Simulation summary

| formula | symmetry | case | theory | density of states within about 0.4 eV of the Fermi energy [states/eV per atom] | DOS spin polarization near EF [%] | net magnetic moment of the simulation cell (spin only) [Bohr magnetons] | maximum atom-resolved spin moment [Bohr magnetons] |
|---|---|---|---|---|---|---|---|
| tetragonal RhPd4Cu5 | P4/mmm | neutral copper-site vacancy (VCu) (site 2 of 3), 40-site supercell | r²SCAN+rVV10 | 0.888 | -23.16 | 6.481 | 1.074 |